Formula	Space group	System	Functional	Remark	Result
bare Rh(111) surface	-	S atom (bonded to H and C, and to 2 Rh of the surface) of intact adsorbed EtSH, surface coverage 1.01 nm⁻²	r2SCAN on r2SCAN+rVV10 geometries	at best metastable, as a reacted form is lower	atoms-in-molecules (AIM) charge on S in the ground state 0.07 e; Bader charge of S with the core hole (hole charge included) -0.18 e; core-hole-induced increase in the adsorbate's Bader electron count (overestimates CT) 0.83
OH-terminated α-cristobalite SiO2(101) bearing 4.9 single Si–OH groups per square nanometer	-	S atom (in Cl3HMoS; bonded to H and Mo) of the adsorbed product of the step O-MoCl4* + H2S → O-MoCl3(SH)* + HCl (earlier: MoCl5 binds at O-H and loses Cl as HCl), surface coverage 0.61 nm⁻²	r2SCAN on r2SCAN+rVV10 geometries	the product may have lower forms	atoms-in-molecules (AIM) charge on S in the ground state -0.24 e; Bader charge of S with the core hole (hole charge included) -0.20 e; core-hole-induced increase in the adsorbate's Bader electron count (overestimates CT) 0.19
2H-molybdenum disulphide	P63/mmc, No. 194	sulfur divacancy (v_S–v_S), 2H polytype, at the measured lattice, charge 0, atom: S with 3 Mo at 2.38 to 2.44 Å, 3.1 Å from the defect	r²SCAN	the vacancy's electrons may be shared out unevenly	QTAIM atomic charge of S in the ground state -0.62 e; change in S Bader charge relative to the perfect crystal 0.00 e
bare Si(100), with buckled dimers (p(2×2))	-	S atom (in SH; bonded to H, and to Si of the surface) of reacted H2S (split into SH (on Si) and H (on Si)), coverage 0.85 per nm²	r2SCAN on r2SCAN+rVV10 geometries	other products may be lower	atoms-in-molecules (AIM) charge on S in the ground state -0.60 e; Bader charge of S with the core hole (hole charge included) -0.39 e; core-hole-induced increase in the adsorbate's Bader electron count (overestimates CT) 0.34
bare Cu(111)	-	S atom (bonded to H and C, and to Cu of the surface) of intact adsorbed PhSH, coverage 1.14 per nm²	r2SCAN on r2SCAN+rVV10 geometries	-	atoms-in-molecules (AIM) charge on S in the ground state 0.09 e; Bader charge of S with the core hole (hole charge included) -0.11 e; core-hole-induced increase in the adsorbate's Bader electron count (overestimates CT) 0.66
hydroxylated (0001) surface of α-Al2O3 with a bridging OH density of 15.3 nm⁻²	-	S atom (bonded to O of the surface; accepting 2 H bonds from O) of adsorbed atomic S, surface coverage 0.73 nm⁻²	r2SCAN on r2SCAN+rVV10 geometries	-	atoms-in-molecules (AIM) charge on S in the ground state -0.22 e
bare W(110) surface	-	S atom (in C6H13S; bonded to C, and to 3 W of the surface) of reacted HexSH (split into C6H13S (on W) and H (on W)), surface coverage 0.88 nm⁻²	r2SCAN on r2SCAN+rVV10 geometries	other products may be lower	atoms-in-molecules (AIM) charge on S in the ground state -0.71 e; Bader charge of S with the core hole (hole charge included) -0.60 e; core-hole-induced increase in the adsorbate's Bader electron count (overestimates CT) 0.80
Ru(0001)-p(2×2)-O (θ = 1/4, hcp sites)	-	S atom (in OS; bonded to O, and to 2 Ru of the surface) of reacted SOCl2 (split into OS (on Ru) and 2 × Cl (on Ru)), surface coverage 0.99 nm⁻²	r2SCAN on r2SCAN+rVV10 geometries	other products may be lower	atoms-in-molecules (AIM) charge on S in the ground state 0.63 e; Bader charge of S with the core hole (hole charge included) 0.34 e; core-hole-induced increase in the adsorbate's Bader electron count (overestimates CT) 1.01
B4 zinc(II) oxide	-	sulfur-nitrogen pair (S_O–N_O), charge -1, atom: S with 4 Zn at 2.22 to 2.27 Å, part of the defect	r²SCAN	-	QTAIM atomic charge of S in the ground state -0.99 e
bare Ir(111) surface	-	S atom (bonded to H and C, and to Ir of the surface) of intact adsorbed BuSH, surface coverage 0.98 nm⁻²	r2SCAN on r2SCAN+rVV10 geometries	-	atoms-in-molecules (AIM) charge on S in the ground state 0.13 e; Bader charge of S with the core hole (hole charge included) -0.08 e; core-hole-induced increase in the adsorbate's Bader electron count (overestimates CT) 0.68